1. Ta4W3 (space group I4/mmm): r2SCAN interband ε2 (3 eV) 18, interband ε2 (5 eV) 17
2. monoclinic Cu3AuZn2 (space group #15): r2SCAN interband ε2 (0.5 eV) 83, interband ε2 (0.75 eV) 35, interband ε2 (1 eV) 20, interband ε2 (1.25 eV) 12, interband ε2 (1.5 eV) 7.5, interband ε2 (2 eV) 5.9
3. orthorhombic Ba2SiN2 (space group #64): r2SCAN interband ε2 (3 eV) 3.4, interband ε2 (5 eV) 4.3
4. hexagonal Ti2Nb3Ru (space group #194): r2SCAN interband ε2 (0.5 eV) 76, interband ε2 (0.75 eV) 67, interband ε2 (1 eV) 63, interband ε2 (1.25 eV) 62, interband ε2 (1.5 eV) 49, interband ε2 (2 eV) 24